{"formula": "MgSnBi2", "sg": "I-42d", "xc": "r2SCAN+rVV10", "incompressibility [GPa]": 36}
{"formula": "BaCaAu2Sn2", "sg": "P-3m1", "xc": "r2SCAN", "incompressibility [GPa]": 55}
{"formula": "Sr3Ga4Ge4", "sg": "C2/m", "xc": "r2SCAN", "orbital-resolved DOS at E_F for Sr 4d (eV⁻¹ per Sr atom)": 0.27, "orbital-resolved DOS at E_F for Ga 4s (eV⁻¹ per Ga atom)": 0.058, "orbital-resolved DOS at E_F for Ga 4p (eV⁻¹ per Ga atom)": 0.19, "orbital-resolved DOS at E_F for Ge 4s (eV⁻¹ per Ge atom)": 0.020, "orbital-resolved DOS at E_F for Ge 4p (eV⁻¹ per Ge atom)": 0.16}
{"formula": "La3IrAl3Si2", "sg": "P-62m", "xc": "r2SCAN", "ε_2 at 0.5 eV excluding the intraband (Drude) term": 6.7, "ε_2 at 0.75 eV excluding the intraband (Drude) term": 11, "ε_2 at 1 eV excluding the intraband (Drude) term": 15, "ε_2 at 1.25 eV excluding the intraband (Drude) term": 18, "ε_2 at 1.5 eV excluding the intraband (Drude) term": 24, "ε_2 at 2 eV excluding the intraband (Drude) term": 22}
{"formula": "ScZr2ZnN", "sg": "P4/mmm", "xc": "r2SCAN", "V/N [Å³/atom]": 17}
{"formula": "MgPdPtCu", "sg": "F-43m", "xc": "r2SCAN", "volume-normalised absorption cross-section of a small spherical particle in water over 400–700 nm [μm²/μm³]": 20, "volume-normalised absorption cross-section of a small spherical particle in water over 700–1350 nm [μm²/μm³]": 4.7}
{"formula": "BaZnPb", "sg": "P63/mmc", "xc": "r2SCAN", "reflection dip wavelength λ_dip [nm]": 520, "dip reflectivity R_dip [%]": 37}
{"formula": "Fe3NiRh2", "sg": "Cmmm", "xc": "r2SCAN", "V/N [Å³/atom]": 13}
{"formula": "alpha-cristobalite GeO2", "xc": "r2SCAN", "electron effective mass m_n* (density of states) [m₀]": 0.45, "300 K effective density of conduction-band states N_C [cm^-3]": 7.6e+18, "spacing of the two lowest CBs [eV]": 2.89, "hole mass [m₀]": 3.8, "density of states effective mass of holes [m₀]": 3.2, "N_V (300 K) [cm^-3]": 1.4e+20}
{"formula": "TiGa2", "sg": "I41/amd", "xc": "r2SCAN", "C11 [GPa]": 216, "C12 [GPa]": 74.7, "C13 [GPa]": 66.1, "C33 [GPa]": 211, "C44 [GPa]": 75.2, "C66 [GPa]": 87.9}
{"formula": "Rb5LiSb2", "sg": "P63/mmc", "xc": "r2SCAN+rVV10", "V/N [Å³/atom]": 45}
{"formula": "shandite Co3InSnS2", "xc": "r2SCAN", "colour parameter L*": 70, "a*": 1, "CIELAB b* (+ yellow, − blue)": 0.00, "CIELAB chroma C*": 1}
{"formula": "Y2CuAg", "sg": "Amm2", "xc": "r2SCAN", "V/N [Å³/atom]": 23}
{"formula": "Fe4NiAl5", "sg": "Pmmm", "xc": "r2SCAN", "closest Ni–Al contact distance [angstrom]": 2.48, "closest Fe–Al contact distance [angstrom]": 2.54}
{"formula": "PaPdP2", "sg": "I4/mmm", "xc": "r2SCAN", "computed electronic band gap [eV]": 0.0}
{"formula": "MgZr4Pd", "sg": "P4/mmm", "xc": "r2SCAN", "orbital-resolved DOS at E_F for Zr 4d (eV⁻¹ per Zr atom)": 0.84, "orbital-resolved DOS at E_F for Pd 4d (eV⁻¹ per Pd atom)": 0.23}
{"formula": "C14H16O8S", "sg": "P21", "xc": "r2SCAN+rVV10 shifted to the HSE06 gap", "static refractive index n(0)": 1.66, "optical permittivity ε_opt": 2.76, "index of refraction n for 589 nm light": 1.69, "long-wavelength refractive-index anisotropy": 0.080, "birefringence at 589 nm": 0.087, "Abbe number": 35}
{"formula": "Co(H2PO2)Cl·H2O", "sg": "Pbca", "xc": "r2SCAN+U+rVV10", "average Bader volume per Co atom [Å³]": 9.7, "average Bader volume per H atom [Å³]": 5.7, "average Bader volume per P atom [Å³]": 4.9, "average Bader volume per O atom [Å³]": 15.3, "average Bader volume per Cl atom [Å³]": 28.3}
{"formula": "RbK6NaO", "sg": "P1", "xc": "r2SCAN", "formation energy from the elements [eV atom⁻¹]": -0.4}
{"formula": "ScSb2S4Br", "sg": "C2/m", "xc": "r2SCAN+rVV10", "Br quadrupolar coupling constant C_Q (absolute value) [MHz]": 55.1, "highest ν_NQR(Br) [MHz]": 27.6}
{"formula": "La3Ru4Si12", "sg": "Cmce", "xc": "r2SCAN", "number of electrons in occupied 5d states per La atom": 2.3, "centroid of the occupied La 5d PDOS (E_F = 0) [eV]": -3.66, "number of electrons in occupied 4f states per La atom": 0.2, "centroid of the occupied La 4f PDOS (E_F = 0) [eV]": -2.37, "number of electrons in occupied 4d states per Ru atom": 7.5, "centroid of the occupied Ru 4d PDOS (E_F = 0) [eV]": -2.93}
{"formula": "Cu8Zn3", "sg": "C2/m", "xc": "r2SCAN", "hyperbolic bandwidth [eV]": 0.00, "absorptive part ε_2 of the interband dielectric function averaged from 800 to 2500 nm": 7.9}
{"formula": "RbAcSnS4", "sg": "P21/m", "xc": "r2SCAN+rVV10", "electron effective mass m_n* (density of states) [m₀]": 0.99, "300 K effective density of conduction-band states N_C [cm^-3]": 2.5e+19, "spacing of the two lowest CBs [eV]": 0.10, "hole mass [m₀]": 0.75, "density of states effective mass of holes [m₀]": 2.0, "N_V (300 K) [cm^-3]": 6.9e+19}
{"formula": "SrZn(AsO4)(OH)", "sg": "P212121", "xc": "r2SCAN", "electron effective mass m_n* (density of states) [m₀]": 0.41, "300 K effective density of conduction-band states N_C [cm^-3]": 6.6e+18, "spacing of the two lowest CBs [eV]": 1.40, "hole mass [m₀]": 2.3, "density of states effective mass of holes [m₀]": 3.5, "N_V (300 K) [cm^-3]": 1.6e+20}
{"formula": "CaRu4Ge6", "sg": "I-42m", "xc": "r2SCAN", "Ru quadrupolar coupling constant C_Q (absolute value) [MHz]": 75.1, "highest ν_NQR(Ru) [MHz]": 22.5}
{"formula": "NbS", "sg": "Pnma", "xc": "r2SCAN", "remark": "metallic, and in good metals electrons carry most of the heat", "Pugh's ductility index (B/G)": 1.65, "longitudinal elastic wave velocity (v_l) [km/s]": 6.04, "shear sound velocity [km/s]": 3.50, "mean sound velocity v_m [km/s]": 3.88, "Debye temperature [K]": 458, "minimum lattice thermal conductivity [W/(m K)]": 1.1}
{"formula": "MgTi5Ir6", "sg": "Immm", "xc": "r2SCAN", "absorptive part ε_2 of the interband dielectric function averaged from 800 to 2500 nm": 20}
{"formula": "Ba3AgAs4", "sg": "Immm", "xc": "r2SCAN+rVV10", "unscreened plasma energy of the conduction electrons [eV]": 1.76, "minimum Drude plasma frequency over polarization directions [eV]": 0.60, "lowest volume plasmon energy E_p [eV]": 10.12, "opaque-surface solar absorptance α_sol [%]": 67, "daylight transmittance of a 10 nm film [%]": 54, "hyperbolic bandwidth [eV]": 0.25}
{"formula": "CaIrSi3", "sg": "I4mm", "xc": "r2SCAN", "closest Ir–Si contact distance [angstrom]": 2.35, "closest Ca–Si contact distance [angstrom]": 3.09}
{"formula": "Ta3V3Rh2", "sg": "Pmm2", "xc": "r2SCAN", "average net Bader charge per Ta atom [e]": 0.58, "average net Bader charge per V atom [e]": 0.70, "average net Bader charge per Rh atom [e]": -1.92}
{"formula": "Pt3B", "sg": "Imm2", "xc": "r2SCAN", "real part of the dielectric function at 633 nm": -8.0, "optical dielectric constant (imaginary part, 633 nm)": 17}
{"formula": "Mg2AgAl2", "sg": "C2/m", "xc": "r2SCAN", "optical reflectivity R at 450 nm [%]": 80, "optical reflectivity R at 550 nm [%]": 80, "optical reflectivity R at 633 nm [%]": 79, "optical reflectivity R at 650 nm [%]": 78}